Calculated properties

Compound	Symmetry	Case	Method	Result
Pd₇Au₅	#12	(100) slab, 12.8 Å thick	DFT (r2SCAN)	mean nearest-neighbor separation 2.792 Å; extent of the slab's atomic coordinates along the surface normal 11.41 Å; minimum nearest-neighbour distance 2.776 Å
orthorhombic EuCoO₃	-	(001) slab, 10.5 Å thick	DFT (PBEsol)	mean nearest-neighbor separation 1.953 Å; extent of the slab's atomic coordinates along the surface normal 9.818 Å; minimum nearest-neighbour distance 1.806 Å
BaZn₂Sb₂	#164	(112̄0) slab, 6.8 Å thick	DFT (r2SCAN)	mean nearest-neighbor separation 2.809 Å; extent of the slab's atomic coordinates along the surface normal 4.859 Å; minimum nearest-neighbour distance 2.630 Å
Sb₂OS₂	#36	(110) slab, 3.7 Å thick	DFT (PBEsol)	mean nearest-neighbor separation 2.187 Å; extent of the slab's atomic coordinates along the surface normal 2.835 Å; minimum nearest-neighbour distance 1.952 Å
Sn₂Ge₃SeTe₄	#44	(100) slab, 8.4 Å thick	DFT (PBEsol)	mean nearest-neighbor separation 2.762 Å; extent of the slab's atomic coordinates along the surface normal 6.788 Å; minimum nearest-neighbour distance 2.585 Å
Li₃LaAs₂	-	(101̄0)-cut slab, about 11 Å thick, with sodium in place of the outermost lithium	DFT (PBEsol)	mean nearest-neighbor separation 2.668 Å; thickness t measured between outermost atomic centres 11.24 Å; first-neighbor distance from a substitutional site to the film's host atoms 2.790 Å
Rh₂Pd₁₃	#2	(100) slab, 9.0 Å thick	DFT (r2SCAN)	mean nearest-neighbor separation 2.687 Å; extent of the slab's atomic coordinates along the surface normal 8.534 Å; minimum nearest-neighbour distance 2.640 Å
PbClI	#156	two-dimensional crystal, 4L	r2SCAN+rVV10	mean nearest-neighbor separation 3.024 Å; thickness t measured between outermost atomic centres 22.36 Å; average interlayer spacing 6.340 Å